Calculated properties

compound & symmetry & case & theory & remark & result \\
\hline
Sc3O3(PO4) & R3m & electrons & r²SCAN + SOC & - & highest power factor over relaxation time (300 K) 18 ×10¹⁰ W/(m K² s); highest power factor over relaxation time (600 K) 27 ×10¹⁰ W/(m K² s); highest power factor over relaxation time (900 K) 28 ×10¹⁰ W/(m K² s) \\
Ba2SnF8 & C2/m, no. 12 & - & r2SCAN & - & formation energy -3.56 eV/atom \\
wurtzite GaP & P63mc & at 600 K & r2SCAN & - & lattice thermal conductivity within one 100 nm grain (a) 15 W/(m K); lattice thermal conductivity within one 100 nm grain (b) 15 W/(m K); lattice thermal conductivity within one 100 nm grain (c) 13 W/(m K) \\
Ba2MgP2 & Ibam, no. 72 & - & r²SCAN+rVV10 & - & mean on site force constant (Ba) 60 N/m; mean on site force constant (Mg) 100 N/m; mean on site force constant (P) 83 N/m \\
RuGa3 & P42/mnm & - & r2SCAN & - & mean longitudinal polar phonon 28 meV \\
HgTe & P3221 & - & HSE06 + SOC & - & undoped Seebeck coefficient (a, 600 K) -362 μV/K; undoped Seebeck coefficient (a, 900 K) -233 μV/K; undoped Seebeck coefficient (c, 600 K) -665 μV/K; undoped Seebeck coefficient (c, 900 K) -499 μV/K \\
OsGe2 & C2/m & - & r²SCAN + SOC & The undoped crystal's own electrons and holes change the coefficient by 10 μV/K or more up to 10²⁰ per cm³ at 300 K, up to 10²⁰ at 600 K and up to 10²¹ at 900 K, and the second set's often at heavier doping and lower temperature too. Those values hang on the overlap, and on giving electrons and holes the same relaxation time. HSE06 gives these bands a gap of 0.22 eV & undoped Seebeck coefficient (300 K) 39 μV/K; undoped Seebeck coefficient (600 K) 46 μV/K; undoped Seebeck coefficient (900 K) 40 μV/K \\
CdGaAsS & R3m, no. 160 & - & r2SCAN & - & rms displacement along one axis at 0 K (Cd) 0.045 Å; rms displacement along one axis at 0 K (Ga) 0.044 Å; rms displacement along one axis at 0 K (As) 0.041 Å; rms displacement along one axis at 0 K (S) 0.051 Å \\
Ca2TaVO6 & P-1, no. 2 & - & r²SCAN+U and HSE06 & - & electronic permittivity 4.53; ionic permittivity 19.2; refractive index 2.13; birefringence 0.090; reflectance below the gap 0.130; electronic polarisability 15.1 Å³ per formula unit \\
K2LiAlH6 & R-3m, no. 166 & - & r2SCAN & - & electron Frohlich coupling 1.53; electron polaron binding 163 meV; electron polaron mass 0.61 m_e; hole Frohlich coupling 2.10; hole polaron binding 226 meV; hole polaron mass 1.3 m_e \\
Ga4As3N & P-43m, no. 215 & - & r2SCAN & - & mean linear thermal expansion at 300 K 7.2 ppm/K; mean linear thermal expansion from 300 to 1000 K 8.1 ppm/K; fully quasi harmonic thermal expansion at 300 K 7.5 ppm/K; mean Gruneisen parameter at 300 K 0.98; thermal pressure at 300 K 1.9 MPa/K; zero point swelling 0.49 % of volume \\
CuAuGa2S4 & I-4, no. 82 & - & r2SCAN & - & highest polar longitudinal frequency 389 cm-1 \\